With vdW-DF-cx, we obtain for NaZnCO$_3$F (P$\bar{6}$m2, hexagonal) an electron effective mass of 0.42 m_e.